DFT results

Calculations on Lu2InGa2N5 [I4mm, tetragonal] with DFT-r2SCAN yield a me* of 0.24 m0. Calculations on Mg2AgH5 [Cmcm, orthorhombic] with vdW-DF2 yield a me* of 0.69 m0. Calculations on dolomite-type MgCdC2O6 with DFT-PBEsol yield a me* of 0.92 m0. Calculations on Ge2ZnO2Cl2 [C2/m, monoclinic] with r²SCAN+rVV10 yield a me* of 0.63 m0. With DFT-PBEsol, we obtain for Sc2TiO5 [Cmcm, orthorhombic] a me* of 3.16 m0. With DFT-r2SCAN, we obtain for SrZn2O3 [Immm, orthorhombic] a me* of 0.30 m0. Calculations on CO2 (carbon dioxide) [P42/mnm, tetragonal] with TASK yield a me* of 2.39 m0. With r²SCAN+rVV10, we obtain for O1-nickel(IV) oxide [P-3m1, trigonal] (under +2.25% shear between [11-20] and [1-100]) (remark: doubtful) a me* of 0.76 m0. With DFT-r2SCAN, we obtain for BeCd6Se7 [R3, rhombohedral] a me* of 0.12 m0. Calculations on HfSn2SiO8 [Pmm2, orthorhombic] with DFT-r2SCAN yield a me* of 0.32 m0. Calculations on Rb3TcO4 [I-42m, tetragonal] (uniaxial strain ∥ [100]: +2%) with HLE17 yield a me* of 2.85 m0. Calculations on K3SF [Pm-3m, cubic] with SCAN yield a me* of 0.35 m0. With DFT-PBEsol, we obtain for La2Si2O7 (lanthanum pyrosilicate) [C2/m, monoclinic] a me* of 0.61 m0. With DFT-r2SCAN, we obtain for BaMgTe2 [P4/mmm, tetragonal] (remark: doubtful: the gap is so narrow that the bands may be inverted) a me* of 0.20 m0. Calculations on H8TiN2F6 [P-3m1, trigonal] with SG4 (remark: doubtful) yield a me* of 9.16 m0. Calculations on KInP2S7 [C2, monoclinic] (at p = 2 GPa) with DFT-PBEsol yield a me* of 1.02 m0. Calculations on SiH4 [I-43m] (-2.4% biaxial strain in the (111) plane, other dimensions held) with r²SCAN+D3(BJ) (remark: doubtful) yield a me* of 0.81 m0. Calculations on CsCuBr2 [P4/nmm, tetragonal] with HSE12s yield a me* of 0.28 m0. With TM, we obtain for Al2SnTe [I-42d, tetragonal] (in the Al2SnSe lattice) (remark: doubtful: the result may have an error that comes from the set-up or the analysis) a me* of 0.50 m0. Calculations on C4H20B4I2N2O6 [P-1, triclinic] (at p = 3 GPa) with MS1 (remark: doubtful) yield a me* of 8.20 m0. With DFT (LDA), we obtain for C22H12S4 [P-1, triclinic] (at p = 2 GPa) a me* of 3.15 m0. Calculations on K2TiBr4I2 [C2/m, monoclinic] with DFT-r2SCAN (remark: doubtful) yield a me* of 2.08 m0. With r²SCAN+D3(BJ), we obtain for GaAlS3 [Cmc21] a me* of 0.46 m0. With HSE12, we obtain for S2As2O9 [P21/c, monoclinic] a me* of 1.41 m0. With DFT-HSE06, we obtain for CsK5P2 [P3m1, trigonal] a me* of 0.19 m0. Calculations on MgPb4Se5 [R-3m, rhombohedral] with DFT-r2SCAN yield a me* of 0.24 m0. With optB86b-vdW, we obtain for ZrS3 (zirconium trisulphide) [Cmcm, orthorhombic] (at p = 3 GPa) a me* of 0.75 m0. With r²SCAN+rVV10, we obtain for Y4Hf3Zr3O18 [Cm, monoclinic] (remark: doubtful) a me* of 0.92 m0. Calculations on Hf2GeSiO8 [I-4, tetragonal] (+1.5% equibiaxial strain in (001)) with DFT-r2SCAN yield a me* of 1.44 m0. Calculations on TlAsP2Se6 [P21, monoclinic] (in the TlAsP2S6 lattice) with DFT-PBEsol yield a me* of 0.31 m0. Calculations on CdPb4S3Se2 [I4/mmm, tetragonal] with rev-vdW-DF2 yield a me* of 0.29 m0. With DFT-r2SCAN, we obtain for Sn3Si3N8 [C2, monoclinic] (uniaxial strain ∥ [001]: +1%) a me* of 0.27 m0.